TiPt2S2Se4 (C2/m) by rVV10 -> lowest zone-center optical phonon frequency (negative if imaginary) -126.3 cm^-1
trigonal Y₃As₂Bi (No. 164) by MACE-MPA-0 (machine-learned potential) -> lowest zone-center optical phonon frequency (negative if imaginary) 76.94 cm^-1
rhombohedral Sc₂Co₃Ga (No. 166), uniaxial [11̄00] strain of +0.5% by PET-OMat-S (machine-learned potential) -> lowest zone-center optical phonon frequency (negative if imaginary) 97.58 cm^-1
trigonal ScSnIO₆ (No. 149) by WC (remark: doubtful: it relaxed to a cell whose proportions differ from the given one's by over 8%) -> lowest zone-center optical phonon frequency (negative if imaginary) 83.70 cm^-1
tetragonal MgTe (No. 136) by DFT-PBEsol -> lowest zone-center optical phonon frequency (negative if imaginary) 12.51 cm^-1
Mg3Cd5S5Te3 (P3m1) by DFT-r2SCAN -> lowest zone-center optical phonon frequency (negative if imaginary) 17.18 cm^-1, average lattice thermal conductivity at 300 K 3.149 W/(m·K), κ_lat ⊥ c at 300 K 4.102 W/(m·K), c-axis κ_lat at 300 K 1.242 W/(m·K), orientation-averaged phonon thermal conductivity at 300 K for isotopically pure material 3.226 W/(m·K)
orthorhombic NiCd (No. 62) by DFT-r2SCAN -> lowest zone-center optical phonon frequency (negative if imaginary) 57.20 cm^-1
tetragonal HfRuCuSi₂ (No. 119), +2.25% biaxial strain in (001), no Poisson relaxation by MACE-MPA-0 (machine-learned potential) -> lowest zone-center optical phonon frequency (negative if imaginary) 73.06 cm^-1
tetragonal SnSi₂ (No. 141) by DFT-r2SCAN -> lowest zone-center optical phonon frequency (negative if imaginary) 73.66 cm^-1, average lattice thermal conductivity at 300 K 46.84 W/(m·K), κ_lat ⊥ c at 300 K 54.01 W/(m·K), c-axis κ_lat at 300 K 32.51 W/(m·K), orientation-averaged phonon thermal conductivity at 300 K for isotopically pure material 54.68 W/(m·K)
tetragonal CsNaLiTaS₄ (No. 82), 2 GPa by DFT-PBEsol -> lowest zone-center optical phonon frequency (negative if imaginary) 50.11 cm^-1, average high-frequency dielectric constant 4.500, long-wavelength index of refraction (isotropic average) 2.121, double refraction (ne − no) 0.047
trigonal CaMg₅Bi₄ (No. 164) by DFT-PBEsol -> lowest zone-center optical phonon frequency (negative if imaginary) 33.06 cm^-1, average lattice thermal conductivity at 300 K 1.516 W/(m·K), κ_lat ⊥ c at 300 K 1.399 W/(m·K), c-axis κ_lat at 300 K 1.748 W/(m·K), orientation-averaged phonon thermal conductivity at 300 K for isotopically pure material 1.521 W/(m·K)
BaNb2O6 (C2/m) by DFT-PBEsol -> lowest zone-center optical phonon frequency (negative if imaginary) 84.36 cm^-1, average high-frequency dielectric constant 4.224, long-wavelength index of refraction (isotropic average) 2.055